Computed values

Q: What does HISS give for Ba on Hf's site next to Ta on Hf's site in monoclinic HfO2 in P21/c (net spin 1 μB at charge 0 and 0 μB at charge -1, in a metastable form at charge -1) (remark: one charge is never the lowest (negative U); such barriers missed their lab check, and real ones can be far lower)?
A: The classical e⁻ capture barrier (CCD curve crossing, q_initial = 0) is 1.07 eV and the E_b (Marcus), electron capture, q = 0 is 1.53 eV.

Task: estimate the HISS result for the arsenic-scandium pair (As(Si)–Sc(Si)) in 4H-silicon carbide in P6_3mc (Si(h) and Si(k) sites, total magnetization 1 μ_B (q = +1) and 0 μ_B (q = 0)) (remark: such barriers missed their lab check, and real ones can be far lower).
Answer: classical hole-capture energy barrier from the crossing of the configuration-coordinate curves, initial charge 0 0.00 eV and Marcus-theory energy barrier to hole capture, initial charge 0 0.00 eV

Q: What does DD-r2SCAN give for Fe on Ti's site in rutile TiO2 in P42/mnm (net spin 3 μB at charge +1 and 4 μB at charge 0) (remark: one charge is never the lowest (negative U); the spin is unsure; depends on the cell's size; from an extrapolated curve; such barriers missed their lab check, and real ones can be far lower)?
A: The classical e⁻ capture barrier (CCD curve crossing, q_initial = +1) is 0.79 eV and the E_b (Marcus), electron capture, q = +1 is 0.82 eV.

Q: What does HISS give for the hafnium-vacancy pair (Hf(Si)–V(N)) in beta-silicon nitride (3-fold Si-coordinated N site, mean distance 1.73 Å, total magnetic moment 1 μB for q = 0 and 0 μB for q = -1) (remark: such barriers missed their lab check, and real ones can be far lower)?
A: The classical e⁻ capture barrier (CCD curve crossing, q_initial = 0) is 1.87 eV, the E_b (Marcus), electron capture, q = 0 is 1.72 eV, the classical hole-capture energy barrier from the crossing of the configuration-coordinate curves, initial charge -1 is 2.49 eV and the Marcus-theory energy barrier to hole capture, initial charge -1 is 2.07 eV.

Task: estimate the HSE result for F on O's site next to a vacancy of In in bixbyite In2O3 in Ia-3 (on the In site with 6 O neighbours at a mean 2.19 Å, net spin 1 μB at charge -1 and 0 μB at charge -2) (remark: one charge is never the lowest (negative U); such barriers missed their lab check, and real ones can be far lower).
Answer: classical e⁻ capture barrier (CCD curve crossing, q_initial = -1) 0.01 eV and E_b (Marcus), electron capture, q = -1 0.00 eV

Task: estimate the DD-r2SCAN result for the lithium-nitrogen pair (Li(Zn)–N(O)) in InGaZnO4 (IGZO) in P2/m (cation-ordered structure, O site coordinated by 2 Ga + 2 Zn, average distance 2.03 Å, total magnetic moment 0 μB for q = 0 and 1 μB for q = -1, metastable configuration for q = 0) (remark: one charge is never the lowest (negative U); a lower electronic state was found; such barriers missed their lab check, and real ones can be far lower).
Answer: classical e⁻ capture barrier (CCD curve crossing, q_initial = 0) 1.60 eV, E_b (Marcus), electron capture, q = 0 2.28 eV, classical hole-capture energy barrier from the crossing of the configuration-coordinate curves, initial charge -1 0.01 eV and Marcus-theory energy barrier to hole capture, initial charge -1 0.01 eV

Task: estimate the HISS result for zinc-site gold in ZnSe (zinc selenide) (total magnetization (μB): 1 for q = 0, 0 for q = -1) (remark: from an extrapolated curve; such barriers missed their lab check, and real ones can be far lower).
Answer: classical hole-capture energy barrier from the crossing of the configuration-coordinate curves, initial charge -1 0.43 eV

Task: estimate the HSE result for Ca on Ga's site in β-Ga2O3 in C2/m (on the Ga site with 6 O neighbours at a mean 2.00 Å, net spin 2 μB at charge +1 and 1 μB at charge 0, in a metastable form at charge 0) (remark: the carrier changes its orbital on the way; the host also self-traps holes; from an extrapolated curve; such barriers missed their lab check, and real ones can be far lower).
Answer: classical hole-capture energy barrier from the crossing of the configuration-coordinate curves, initial charge 0 0.07 eV and Marcus-theory energy barrier to hole capture, initial charge 0 0.08 eV

Task: estimate the HISS result for phosphorus-site silicon in GaP (gallium phosphide) (total magnetization (μB): 1 for q = 0, 0 for q = -1) (remark: from an extrapolated curve; such barriers missed their lab check, and real ones can be far lower).
Answer: classical e⁻ capture barrier (CCD curve crossing, q_initial = 0) 2.13 eV, classical hole-capture energy barrier from the crossing of the configuration-coordinate curves, initial charge -1 0.01 eV and Marcus-theory energy barrier to hole capture, initial charge -1 0.00 eV

Task: estimate the r²SCAN result for boron-site titanium in c-boron arsenide (total magnetization (μB): 1 for q = 0, 2 for q = -1) (remark: such barriers missed their lab check, and real ones can be far lower).
Answer: classical e⁻ capture barrier (CCD curve crossing, q_initial = 0) 0.82 eV and E_b (Marcus), electron capture, q = 0 0.80 eV

Task: estimate the r²SCAN result for Nb on Al's site in alpha-Al2O3 in R-3c (net spin 1 μB at charge +1 and 2 μB at charge 0) (remark: from an extrapolated curve; such barriers missed their lab check, and real ones can be far lower).
Answer: classical hole-capture energy barrier from the crossing of the configuration-coordinate curves, initial charge 0 1.96 eV

Task: estimate the DD-r2SCAN result for a vacancy of O next to a vacancy of Zr in HfZrO4 in Pc (on the O site with 1 Hf + 2 Zr neighbours at a mean 2.11 Å, net spin 1 μB at charge -1 and 0 μB at charge -2) (remark: one charge is never the lowest (negative U); the carrier changes its orbital on the way; such barriers missed their lab check, and real ones can be far lower).
Answer: classical e⁻ capture barrier (CCD curve crossing, q_initial = -1) 1.52 eV and E_b (Marcus), electron capture, q = -1 1.66 eV